DFT results

1. uncovered (110) face of tungsten, band of the Mo-Cl stretch of Cl bonded to Mo (one mode per cell) at the reacting site before the step MoO2Cl* → MoO2* + Cl* (earlier: MoO2Cl2 dissociates at its bond to Cl), simulation cell of 1.1 nm²: r²SCAN+rVV10 (remark: not checked against measurements; other bonds also changed, which the equation doesn't show) out-of-plane IR intensity per cell 35 km/mol
2. Ir(111) covered by a quarter monolayer of fcc-hollow O in a (2×2) structure, band of the bend of CH bonded to two C and Pt (mixed with the C-C stretch of CH bonded to two C and Pt; the 4th highest in wavenumber of 6 such; one mode per cell) at the reacting site after the step Pt(MeCp)Me3 → C9H15Pt* + H* (Pt(MeCp)Me3 dissociates at a C-H bond of the ring's methyl), simulation cell of 1.0 nm²: PBEsol (remark: not checked against measurements; the product may have lower forms) out-of-plane IR intensity per cell 0.1 km/mol
3. β-Si3N4(0001) with NH2 and NH coverages of 6.0 and 6.0 nm⁻², band of the C-N stretch of N bonded to C and Mo (mixed with the rock of CH3 bonded to C; skeletal bend at C bonded to three C and N; the lower in wavenumber of 2 such; one mode per cell) at the reacting site after the step N-H* + Mo(NtBu)2(NMe2)2 → N-Mo(NtBu)2(NMe2)* + HNMe2, simulation cell of 1.5 nm²: rev-vdW-DF2 (remark: not checked against measurements; the product may have lower forms) out-of-plane IR intensity per cell 0.9 km/mol
4. uncovered (110) face of molybdenum, band of the antisymmetric deformation of CH3 bonded to C (the lower in wavenumber of 2 such; one mode per cell) at the reacting site after the step ZnEt2 → ZnEt* + Et*, simulation cell of 1.1 nm²: rev-vdW-DF2 (remark: not checked against measurements; the product may have lower forms) out-of-plane IR intensity per cell 0.0 km/mol